DFT results

bare alpha-Al2O3(0001), reaction Al* + SiBr4(g) → [1 Si in Al's place, with 1 Br adsorbed]* + AlBr3(g) at a top Al atom (originally bonded to 3 O), 1.37 nm² surface cell
functional: HSE06-D3(BJ)//r²SCAN+rVV10
remark: not checked against measurements
reaction energy of the conversion: -1.92 eV